Calculated properties

triclinic BiCs5O5 [P1] (spin-restricted) was studied in r²SCAN, where its volumetric mass density equals 5.56 g/cc and its cohesive energy per atom equals 3.16 eV per atom.
hexagonal CuLu3S7Si [P63] was studied in DD-r2SCANH with spin-orbit coupling, where its calculated band-gap energy equals 3.33 eV.
BaCo2As2 [I4/mmm] was studied in PBEsol, where its volumetric mass density equals 7.17 g/cc and its total density of states (TDOS) at EF equals 0.90 per eV per atom.
tetragonal Gd2MgNi2 [P4/mbm] was studied in r²SCAN, where its volumetric mass density equals 7.40 g/cc and its total density of states (TDOS) at EF equals 0.72 per eV per atom.
Within r2SCAN+rVV10, rhombohedral CaEuLi4Si2 [R-3m] is found to have a largest site-resolved magnetic moment of 6.81 Bohr magnetons, a μ_0M_s of 0.57 T, a modulus of the electron spin polarization P(EF) of 90 % and an E(lowest non-FM order) − E(FM) of 5 meV per magnetic atom.
Within PBE, TlAg3S2 [P-3m1] is found to have a magnetic moment of 0.00 Bohr magnetons per atom.
monoclinic B16BaCa3O28 [Pm] was studied in G0W0 with the Bethe-Salpeter equation (from r2SCAN), where its calculated optical band gap (G0W0-BSE) equals 9.45 eV and its calculated exciton binding energy included in the optical gap equals 1.13 eV.
rhombohedral barium fluorotitanate [R-3m] was studied in r2SCAN+U, where its magnetic moment equals 0.00 Bohr magnetons per atom.
CaBeO2 [P3121] was studied in r²SCAN, where its bulk modulus K equals 144 GPa.
hexagonal N2SeZr2 [P63/mmc] was studied in r²SCAN, where its volumetric mass density equals 6.27 g/cc, its energy above the lowest-energy combination of other phases equals -155 meV per atom and its cohesive energy per atom equals 6.58 eV per atom.
Within r²SCAN, cubic La3Mg [Pm-3m] is found to have an atomic volume of 33.9 A^3/atom.
α-calcium pentafluoroaluminate was studied in PBE, where its heat of formation equals -3.71 eV per atom.
Within r²SCAN, Mn4Fe11Ga5 [I4/m] is found to have a magnetic moment of 2.18 Bohr magnetons per atom.
Within r²SCAN, KYSe2 [Fd-3m] is found to have a heat of formation of -2.02 eV per atom.
orthorhombic B8Ir3Ta6Y2 [Immm] (spin-restricted) was studied in PBE, where its heat of formation equals -0.73 eV per atom.
Within r2SCAN+rVV10, orthorhombic CuSe4TaTl2 [Fddd] is found to have a volumetric mass density of 7.20 g/cc, an energy above the lowest-energy combination of other phases of 15 meV per atom and a cohesive energy per atom of 4.12 eV per atom.
Within r²SCAN, orthorhombic BeP2Rb2 [Cmc21] is found to have a magnetic moment of 0.00 Bohr magnetons per atom.
dolomite-type barium titanium borate [R-3] was studied in HSE06, where its calculated band-gap energy equals 4.24 eV.
tetragonal MnRhTi2 [P4/mmm] (spin-restricted) was studied in r²SCAN, where its atomic volume equals 13.8 A^3/atom.
Within PBEsol, harmonic, double perovskite Ba2MoNiO6 [Fm-3m] (element: Ni) is found to have a lowest Γ-point optical phonon frequency (PBEsol, negative if imaginary) of 122 cm^-1, an ω_max(Γ) (PBEsol, no NAC) of 741 cm^-1, a PBEsol frequency of the softest cell-doubling mode (negative values denote imaginary modes) of 80 cm^-1, a GGA-PBEsol frequency of the leading phonon instability (negative, 0 if absent) of 0 cm^-1, a maximum phonon frequency (PBEsol) of 741 cm^-1 and a mean vibrational frequency calculated with the PBEsol functional of 307 cm^-1.
Within r²SCAN, trigonal N2PU2 [P-3m1] is found to have a volumetric mass density of 10.76 g/cc, a cohesive energy per atom of 6.38 eV per atom and a total density of states (TDOS) at EF of 0.54 per eV per atom.
Within r2SCAN+rVV10, triclinic Br5Cl13Ru2 [P1] is found to have a volumetric mass density of 2.79 g/cc, an energy above the lowest-energy combination of other phases of 35 meV per atom and a cohesive energy per atom of 2.32 eV per atom.
cubic Ac2MnNiO6 [Fm-3m] was studied in r2SCAN+U, where its atomic volume equals 12.1 A^3/atom.
Within r2SCAN+rVV10, monoclinic Ba2HgI2O2 [C2/m] is found to have a calculated band-gap energy of 3.62 eV.